DFT results

- LiZnTa4O12 (Cmmm), (010) surface: DFT-r2SCAN surface energy 0.83 J/m2
- B1 CeC (100) surface: r²SCAN+rVV10 surface energy 0.92 J/m2
- NaPt3O4 (110) surface (Pm-3n, #223): r²SCAN+rVV10 surface energy 2.02 J/m2
- BiRhS (201) surface (P2_13, #198): r²SCAN+rVV10 surface energy 1.35 J/m2
- TiS (P63/mmc), (10-11) surface: DFT-PBE surface energy 1.25 J/m2
- V9Pt (100) surface (P4/mmm, #123): DFT-PBE surface energy 2.51 J/m2
- CaPdH2 (101) surface (P4/mmm, #123), another cut: DFT-r2SCAN surface energy 0.74 J/m2
- PbCdBr3 (R-3), (0001) surface: r²SCAN+rVV10 (remark: perhaps lowered by a distortion) surface energy 0.11 J/m2
- TbBe2Si2 (114) surface (I4/mmm, #139): DFT-r2SCAN surface energy 0.98 J/m2
- RaAl2Ge2 (10-10) surface (P-3m1, #164): DFT-r2SCAN surface energy 0.64 J/m2
- half-Heusler MgCuSb (331) surface: DFT-r2SCAN surface energy 0.94 J/m2
- KNdBe4P4 (01-12) surface (P-3m1, #164): DFT-r2SCAN surface energy 0.44 J/m2
- NaF (20-21) surface (P6_3/mmc, #194): DFT-r2SCAN surface energy 0.60 J/m2
- BaIr2P2 (001) surface (I4/mmm, #139): r²SCAN+rVV10 surface energy 0.87 J/m2
- CuSe2 (010) surface (Pnnm, #58): DFT-PBE surface energy 0.13 J/m2
- Ra3CoScO6 (010) surface (Cmcm, #63), no spin: DFT-r2SCAN surface energy 0.33 J/m2